First-principles data

Ta2NbAsSb2 in #38 was studied in DFT-LDA, where its volume equals 19 Å^3/atom.

Within SevenNet-0 (machine-learned potential), the sodium barium silver bromide NaBa2AgBr6 in #146 (at 0.5 GPa) is found to have a volume of 34 Å^3/atom.

Within EAM (force field), intermetallic Ti6MoW3Al2 in #107 (remark: doubtful: it relaxed to a cell whose proportions differ from the given one's by over 8%) is found to have a volume of 17 Å^3/atom.

ScSeCl in #216 was studied in SevenNet-0+D3(BJ) (machine-learned potential), where its volume equals 22 Å^3/atom.

Within DFT (r2SCAN), Rb2KNaPt2C4 in #8 is found to have a volume of 24 Å^3/atom.

LuTiSn in P4/nmm was studied in hybrid DFT (HSE06), where its volume equals 23 Å^3/atom.

Within hybrid DFT (HSE06), Ag2POF5 in #44 is found to have a volume of 17 Å^3/atom.

Within DFT (r2SCAN), Pb3Sn2SeTe4 in #107 (at 1.5 GPa) is found to have a volume of 32 Å^3/atom.

Within DFT (r2SCAN), Ga2TaAsO8 in #65 (-2.4% biaxial strain in the (010) plane) is found to have a volume of 10 Å^3/atom.

PbSiTe3 in #162 was studied in BEEF-vdW, where its volume equals 35 Å^3/atom.

intermetallic Ta3NbPt in #8 was studied in DFT (r2SCAN), where its volume equals 17 Å^3/atom.

Ga8TeSe7 in #156 (-0.75% uniaxial strain along [11-20]) was studied in r2SCAN+D3(BJ), where its volume equals 25 Å^3/atom.